Calculated properties

compound, system, functional, remark, b(⁶¹Ni) (A∥ = a_iso + 2b) [MHz]
Si (elemental silicon), "(Niᵢ + S_Si) complex, charge +1, spin 1/2, about C1 symmetry, nucleus: Ni with 1 S at 2.22 Å and 5 Si at 2.28 to 2.57 Å, part of the defect and with the most spin", DD-PBE0 on HSE06 geometries, "transition-metal guests' couplings missed their lab check; the orbital term is left out, and may be large", 13.0